Calculations on substitutional Al on the Ru site in amorphous Ru₅₀Ta₅₀ (average over sites) with PBEsol on r2SCAN geometries (remark: the same calculation in r2SCAN missed its lab check; a learned potential made the glass; only 1 site gave a value; sites were chosen for an easy hop of the host's atom) yield an activation energy of the vacancy hop relative to that of Ru itself (difference in barriers minus vacancy binding) of -0.22 eV.

Calculations on substitutional Al on the Ru site in amorphous Ru₅₀Ti₅₀ (average over sites) with RPBE on r2SCAN geometries (remark: the same calculation in r2SCAN missed its lab check; a learned potential made the glass; sites were chosen for an easy hop of the host's atom) yield an activation energy of the vacancy hop relative to that of Ru itself (difference in barriers minus vacancy binding) of -0.10 eV.

Calculations on substitutional Au on the Ru site in amorphous Ru₅₀Ta₅₀ (average over sites) with PBEsol on r2SCAN geometries (remark: the same calculation in r2SCAN missed its lab check; a learned potential made the glass; only 1 site gave a value; sites were chosen for an easy hop of the host's atom) yield an activation energy of the vacancy hop relative to that of Ru itself (difference in barriers minus vacancy binding) of -0.50 eV.

With r2SCAN meta-GGA, we obtain for substitutional Hf on the Ru site in amorphous Ru₅₀Ta₅₀ (average over sites) (remark: this method missed its lab check; a learned potential made the glass; only 2 sites gave a value; sites were chosen for an easy hop of the host's atom) an activation energy of the vacancy hop relative to that of Ru itself (difference in barriers minus vacancy binding) of -0.71 eV.